Simulation summary

CH3F adsorbed on α-quartz SiO2(0001) with 9.7 geminal silanols per nm², coverage 0.70 per nm², intact / r2SCAN+rVV10 / shortest non-bonded adsorbate F to surface Si distance: 3.12 angstrom / largest-magnitude change in C-F bond length on adsorption (signed): 0.012 angstrom / largest-magnitude change in C-H bond length on adsorption (signed): -0.002 angstrom